intermetallic TaMo3Au2 (#38) by PBEsol → softest optical mode frequency at q = 0 (negative if unstable) 24.68 cm-1
Ga5N2As2Sb (#160) by SevenNet-0 (machine-learned potential) (remark: without LO-TO splitting) → highest-frequency Γ mode without LO–TO splitting 494 cm-1
titanium tantalum niobium carbide TiTaNb2C2 (#156) by r2SCAN → lattice constant a 3.107 Å, unit-cell edge length c 9.886 Å, density 8.815 g/cm3, ⟨dNN⟩ 2.175 Å
intermetallic RhAl (#99) by mBEEF → N(E) within ~0.2 eV of EF 0.518 states/eV per atom
Na4Ag2Br3Cl3 (Amm2) by PBEsol → cell volume per atom 23.0 Å3/atom
LT-PtTiGe, -0.75% [110] uniaxial strain by GW (G0W0@HSE06) → calculated E_gap 1.42 eV
tin mercury lead sulfide Sn3HgPb2S6 (#162) by PET-MAD-S 1.6 (machine-learned potential) → heat of formation -0.40 eV atom⁻¹
magnesium scandium germanide MgScGe2 (#123) by PBEsol (remark: doubtful) → average band velocity magnitude at EF 6.688 10⁵ m/s